Simulation summary

## Bi₄SSe₃I₄ (Pm)
PET-MAD-S 1.6+D3(BJ) (machine-learned potential) results
K_0: 19 GPa

## HgCdSeTe (P222₁)
r2SCANh results
calculated band gap: 0.62 eV